Computed values

Task: estimate the DFT-LDA result for the neutral Si_{i} defect in Ni1 P4 Si3 in I-42m (32 atoms per supercell, pure elements as reference).
Answer: formation energy 3.0 eV

Q: What does DFT (PBEsol) give for the (10-10) surface of TaN in P-62m (12.0 Å film)?
A: The mean distance to the nearest neighbour is 2.077 Å, the distance between the film's outermost nuclei is 10.13 Å and the shortest distance between two atoms is 2.039 Å.